Calculated properties

We ran rev-vdW-DF2 on the band of the O-H stretch of hydrogen-bonded OH bonded to Si (mixed with the O-H stretch of hydrogen-bonded OH bonded to Ge; the lower in wavenumber of 2 such; one mode per cell) at the reacting site before the step Ge-O-H* + Hf(NMe2)4 → Ge-O-Hf(NMe2)3* + HNMe2 (earlier: GeCl4 binds at O-H and loses Cl as HCl, then H2O replaces the grafted group's Cl with OH, releasing HCl (three times)) on OH-terminated α-cristobalite SiO2(101) with 4.9 single Si-OH groups per nm² (in-plane cell area of 1.6 nm²) (remark: such values missed their lab check in r2SCAN+rVV10) and found that its band position (harmonic approximation) is 3295 cm-1.